Simulation summary

According to HSE06, the (10-10) facet of Pb2SnSeTe2 (P-3m1) (7.7-Å-thick slab) has an electron affinity of 4.09 eV.